Simulation summary

| formula | space group | theory | 44 component of the elastic stiffness tensor in Voigt notation [GPa] | 55 component of the elastic stiffness tensor in Voigt notation [GPa] | 66 component of the elastic stiffness tensor in Voigt notation [GPa] | 15 component of the elastic stiffness tensor in Voigt notation [GPa] | 25 component of the elastic stiffness tensor in Voigt notation [GPa] | 35 component of the elastic stiffness tensor in Voigt notation [GPa] |
|---|---|---|---|---|---|---|---|---|
| FeTaO$_{4}$ (iron orthotantalate) | C2/m, No. 12 | r²SCAN+U | 46.6 | 49.3 | 54.3 | -3.1 | -7.0 | 4.1 |
| Li$_{3}$PaSe$_{4}$ | P2/c, No. 13 | r²SCAN | 18.2 | 17.8 | 17.1 | 3.3 | -3.6 | -2.0 |